Calculated properties

r2SCAN+rVV10 gives an unsupported 5-cation-layer (111) slab cleaved from ferroelectric o-ZrO2 (Pca21) (polarization along c, 1 OH⁻ adsorbed on the positive surface and 1 H⁺ on the negative surface per 46 Å² cell) (remark: not checked against measurements) an avg. OH–cation bond length (CN 2, negative polar face) of 2.22 Å and an average net Bader charge of 2-fold cation-coordinated OH at the negative polar surface of -0.71 e.

r2SCAN+rVV10 predicts that an unsupported 5-cation-layer (111) slab cleaved from ferroelectric o-Hf0.5Zr0.5O2 (Pca21) (polar axis: c, ordering: alternate Hf and Zr planes, adsorbate loading per face: 5 H2O per 45 Å²) (remark: not checked against measurements) has an avg. OH–cation bond length (CN 2, negative polar face) of 2.15 Å, an average net Bader charge of 2-fold cation-coordinated OH at the negative polar surface of -0.69 e, a mean Bader charge of H2O bound to no cations (at the polarization's negative face) of 0.00 e, an average length of the bond from H2O to its 1 coordinating metal ion at the negative polar termination of 2.24 Å and an average Bader charge of H2O coordinated to 1 cation on the negatively polarized surface of 0.01 e.